According to r²SCAN, Y2Ni2Au (space group Cmmm) has a bare plasma frequency ω_pl of 4.51 eV, an RMS Fermi velocity of 4.62 ×10⁵ m/s, a ρ·λ of 11.7 ×10⁻¹⁶ Ω m², a lowest Drude plasma frequency of 4.36 eV, a largest principal plasma frequency of 4.71 eV and a ρλ along the most favorable axis of 10.9 ×10⁻¹⁶ Ω m². According to r²SCAN, Y8GaGe5 (space group I-4) has a bare plasma frequency ω_pl of 1.86 eV, an RMS Fermi velocity of 2.30 ×10⁵ m/s, a ρ·λ of 43.6 ×10⁻¹⁶ Ω m², a lowest Drude plasma frequency of 1.65 eV, a largest principal plasma frequency of 1.96 eV and a ρλ along the most favorable axis of 41.0 ×10⁻¹⁶ Ω m². At the r²SCAN level, NiPt2Zn (space group Pmmm) shows a bare plasma frequency ω_pl of 4.35 eV, an RMS Fermi velocity of 5.18 ×10⁵ m/s, a ρ·λ of 15.5 ×10⁻¹⁶ Ω m², a lowest Drude plasma frequency of 3.97 eV, a largest principal plasma frequency of 4.66 eV and a ρλ along the most favorable axis of 12.9 ×10⁻¹⁶ Ω m². According to r²SCAN, Sc2Cu2Ga (space group Immm) has a bare plasma frequency ω_pl of 4.05 eV, an RMS Fermi velocity of 3.89 ×10⁵ m/s, a ρ·λ of 12.6 ×10⁻¹⁶ Ω m², a lowest Drude plasma frequency of 3.75 eV, a largest principal plasma frequency of 4.33 eV and a ρλ along the most favorable axis of 11.1 ×10⁻¹⁶ Ω m². At the r²SCAN level, CaW2Al4 (space group I4/mmm) shows a bare plasma frequency ω_pl of 4.09 eV, an RMS Fermi velocity of 4.72 ×10⁵ m/s, a ρ·λ of 14.5 ×10⁻¹⁶ Ω m², a lowest Drude plasma frequency of 3.53 eV, a largest principal plasma frequency of 4.35 eV and a ρλ along the most favorable axis of 12.8 ×10⁻¹⁶ Ω m². According to r²SCAN, Hf4RuRh3 (space group P4/mmm) has a bare plasma frequency ω_pl of 5.75 eV, an RMS Fermi velocity of 5.26 ×10⁵ m/s, a ρ·λ of 8.27 ×10⁻¹⁶ Ω m², a lowest Drude plasma frequency of 5.59 eV, a largest principal plasma frequency of 5.83 eV and a ρλ along the most favorable axis of 8.19 ×10⁻¹⁶ Ω m². At the r²SCAN level, MoMnRhGe (space group F-43m) shows a bare plasma frequency ω_pl of 2.61 eV, an RMS Fermi velocity of 2.85 ×10⁵ m/s, a ρ·λ of 24.6 ×10⁻¹⁶ Ω m² and a degree of spin polarization of the current of 30 %. According to r²SCAN, Y6GeAs3S2 (space group C2/m) has a bare plasma frequency ω_pl of 3.18 eV, an RMS Fermi velocity of 7.10 ×10⁵ m/s, a ρ·λ of 36.8 ×10⁻¹⁶ Ω m², a lowest Drude plasma frequency of 2.72 eV, a largest principal plasma frequency of 3.50 eV and a ρλ along the most favorable axis of 31.2 ×10⁻¹⁶ Ω m². According to r²SCAN, Zr3Rh7Si4 (space group C2/m) has a bare plasma frequency ω_pl of 2.59 eV, an RMS Fermi velocity of 2.87 ×10⁵ m/s, a ρ·λ of 23.8 ×10⁻¹⁶ Ω m², a lowest Drude plasma frequency of 2.22 eV, a largest principal plasma frequency of 2.90 eV and a ρλ along the most favorable axis of 19.3 ×10⁻¹⁶ Ω m². At the r²SCAN level, Mg8Pd2Zn (space group Cm) shows a bare plasma frequency ω_pl of 5.68 eV, an RMS Fermi velocity of 8.48 ×10⁵ m/s, a ρ·λ of 13.7 ×10⁻¹⁶ Ω m², a lowest Drude plasma frequency of 4.95 eV, a largest principal plasma frequency of 6.02 eV and a ρλ along the most favorable axis of 12.0 ×10⁻¹⁶ Ω m². According to r²SCAN, LiAcPd2Ge2 (space group P-3m1) has a bare plasma frequency ω_pl of 4.84 eV, an RMS Fermi velocity of 6.68 ×10⁵ m/s, a ρ·λ of 14.4 ×10⁻¹⁶ Ω m², a lowest Drude plasma frequency of 4.27 eV, a largest principal plasma frequency of 5.11 eV and a ρλ along the most favorable axis of 12.7 ×10⁻¹⁶ Ω m². At the r²SCAN level, Nb2WCr (space group P4/mmm) shows a bare plasma frequency ω_pl of 6.15 eV, an RMS Fermi velocity of 5.14 ×10⁵ m/s, a ρ·λ of 7.54 ×10⁻¹⁶ Ω m², a lowest Drude plasma frequency of 4.75 eV, a largest principal plasma frequency of 6.74 eV and a ρλ along the most favorable axis of 6.24 ×10⁻¹⁶ Ω m². At the r²SCAN level, Sr2Ag4Zn3Al (space group P-4m2) shows a bare plasma frequency ω_pl of 5.00 eV, an RMS Fermi velocity of 6.99 ×10⁵ m/s, a ρ·λ of 14.7 ×10⁻¹⁶ Ω m², a lowest Drude plasma frequency of 4.17 eV, a largest principal plasma frequency of 5.37 eV and a ρλ along the most favorable axis of 12.4 ×10⁻¹⁶ Ω m². According to r²SCAN, WCoRuIr (space group Pmmm) has a bare plasma frequency ω_pl of 4.30 eV, an RMS Fermi velocity of 4.46 ×10⁵ m/s, a ρ·λ of 13.1 ×10⁻¹⁶ Ω m², a lowest Drude plasma frequency of 3.17 eV, a largest principal plasma frequency of 5.01 eV and a ρλ along the most favorable axis of 10.1 ×10⁻¹⁶ Ω m². According to r²SCAN, VPtGa (space group Cmmm) has a bare plasma frequency ω_pl of 4.66 eV, an RMS Fermi velocity of 5.24 ×10⁵ m/s, a ρ·λ of 13.7 ×10⁻¹⁶ Ω m², a lowest Drude plasma frequency of 3.15 eV, a largest principal plasma frequency of 5.43 eV and a ρλ along the most favorable axis of 11.0 ×10⁻¹⁶ Ω m². At the r²SCAN level, YPd2Al4 (space group Pnma) shows a bare plasma frequency ω_pl of 4.43 eV, an RMS Fermi velocity of 6.01 ×10⁵ m/s, a ρ·λ of 15.7 ×10⁻¹⁶ Ω m², a lowest Drude plasma frequency of 2.26 eV, a largest principal plasma frequency of 6.27 eV and a ρλ along the most favorable axis of 8.08 ×10⁻¹⁶ Ω m².